Calculated properties

Within r2SCAN+rVV10 with HSE06 band edges, the Sn<sub>In</sub> defect in chalcopyrite InAlAs<sub>2</sub> (growth conditions giving the lowest defect formation energy) (remark: further charges may be stable) is found to have an E<sub>f</sub>(q = +1, E<sub>F</sub> = E<sub>VBM</sub>) of -0.67 eV and an E<sub>f</sub>(q = -1, E<sub>F</sub> = E<sub>VBM</sub>) of 2.87 eV.
Within r2SCAN+rVV10 with HSE06 band edges, Eu incorporated on the Sb sublattice in Ba$_2$GeSb$_4$S$_{10}$ [P4$_2$/mbc, no. 135] (Wyckoff site 8h, x = 0.04, y = 0.84, z = 0, growth conditions giving the lowest defect formation energy) is found to have an E<sub>f</sub>(q = 0, E<sub>F</sub> = E<sub>VBM</sub>) of 0.38 eV, an E<sub>f</sub>(q = -1, E<sub>F</sub> = E<sub>VBM</sub>) of 1.09 eV and an E<sub>f</sub>(q = -2, E<sub>F</sub> = E<sub>VBM</sub>) of 3.02 eV.